First-principles data

Formula	System	Theory	Remark	log10 θeq of the intact molecule at 250 °C, neglecting reactions
amorphous SiO2 with 4.1 OH per 100 Å² of surface	H2O adsorbed on a full inhibitor layer of bis(dimethylamino)dimethylsilane (bound by SiMe2(NMe2)2 + H* → SiC4H12N* + C2H7N; 2.1 per nm²), 1.45 nm² surface unit cell, gas-phase pressure of 10 Pa	transition-state theory on HSE06-D3(BJ)//r2SCAN+rVV10	r2SCAN+rVV10 missed its lab check on layers' densities and losses; one patch of a glass that a learned potential made; the slab has a lower form	-7.3